Computed values

When CuIrMg$_4$ (I422) (at 7.5 GPa) is calculated with PET-OMAD-S (machine-learned potential), the softest optical mode frequency at q = 0 (negative if unstable) is 128.7 cm-1.
We ran PET-MAD-S 1.6 (machine-learned potential) on Mo$_5$Ti$_3$ (P4mm) and found that its bulk modulus B$_0$ is 152 GPa.
We ran HISS+SOC on S$_2$Sc$_3$Se$_2$ (C2/m) and found that its DOS within ~0.2 eV of E$_F$ is 0.216 states/eV per atom.
We ran PET-OMat-S (machine-learned potential) on S$_{12}$TeY$_6$ (R-3) and found that its bulk modulus B$_0$ is 61 GPa.
When WC-type CMo is calculated with MS2, the cell volume per atom is 10.3 Å³ per atom.
When AlMo$_2$ (I4/mcm) is calculated with GGA-PBEsol, the intrinsic resistivity at 300 K is 54.5 μΩ·cm.
We ran PET-OMAD-S (machine-learned potential) on BaBrPSr (R3m) and found that its second-order elastic constant C$_{44}$ is 10.41 GPa, its Poisson's ratio (Hill) is 0.294, its aggregate compressional wave velocity V$_P$ is 3.353 km s⁻¹, its v$_t$ (polycrystal) is 1.812 km s⁻¹ and its Debye temperature Θ$_D$ from the average sound velocity is 186.9 K.
We ran SevenNet-l3i5 (machine-learned potential) on Hg₄SSeTe₂ (P3m1, trigonal) and found that its cell volume per atom is 32.9 Å³ per atom.